We ran r²SCAN on Ti4CN in I-4m2 and found that its ΔEf is -1.11 eV per atom. We ran PET-OMAD-S+D3(BJ) (machine-learned potential) on In2SSe2 in Cc and found that its ΔEf is -0.49 eV per atom. We ran r²SCAN on SrRu2GeP in I4mm and found that its ΔEf is -0.81 eV per atom. We ran DFT-LDA on BaSrGa4O8 in F-43m (remark: doubtful: it includes the strain energy of another functional's geometry) and found that its ΔEf is -2.27 eV per atom.